[DFT (r2SCAN)] indium at the Σ9 (221)[1-10] symmetric tilt grain boundary in bcc molybdenum, Mo substitutional site, 1.1 Å off the boundary plane, 1 solute/0.89 nm² (remark: this method missed its lab check): segregation energy from a substitutional site in bulk Mo (negative if bound) = -0.58 eV